DFT results

Q: What does HSE06 give for ruthenium substituting for gallium (RuGa) in luzonite Ga₃AlAs₄ (chemically ordered alloy)?
A: The nearest-neighbour Ru–As distance, charge state +1 is 2.37 Å, the Ru displacement from the ideal lattice site, charge state +1 is 0.02 Å, the nearest-neighbour Ru–As distance, charge state 0 is 2.39 Å, the Ru displacement from the ideal lattice site, charge state 0 is 0.11 Å, the nearest-neighbour Ru–As distance, charge state -1 is 2.41 Å and the Ru displacement from the ideal lattice site, charge state -1 is 0.01 Å.